Calculated properties

Compound, Case, Functional, Remark, Result
clean c-TaN(100) with a distorted structure, "surface Ta atom (bonded to 5 N, and to Sn of the adsorbate; 0.6 Å below the adsorbate-free surface's top heavy atom) beside reacted SnCl4 (split into Cl2Sn (on Ta) and 2 × Cl (on Ta)), coverage = 0.65/nm2", r2SCAN ΔSCF on r2SCAN+rVV10 geometries, "its lab check passed, but had no case like this; the thin slab distorts; the surface is metastable, as it has a lower form; the slab is probably too thin, so it may be 0.4 eV off; its calibration, in a metal, may not carry over; other products may be lower", BE(Ta 4f7/2) relative to the Fermi edge with single-line experimental calibration 23.47 eV
bare Ta(110) surface, "surface Ta atom (bonded to 10 Ta, and to Ta of the adsorbate; 0.3 Å below the adsorbate-free surface's top heavy atom) beside the adsorbed product of the step TaCl5 → TaCl4* + Cl*, coverage = 0.81/nm2", r2SCAN ΔSCF on r2SCAN+rVV10 geometries, "its lab check passed, but had no case like this; the product may have lower forms", BE(Ta 4f7/2) relative to the Fermi edge with single-line experimental calibration 21.35 eV; Ta 4f7/2 core-level shift with respect to the substrate line -0.21 eV; initial-state contribution to the substrate-referenced tantalum 4f7/2 binding-energy shift -0.30 eV; final-state relaxation term in BE(Ta 4f7/2) − BE(substrate Ta 4f7/2) 0.09 eV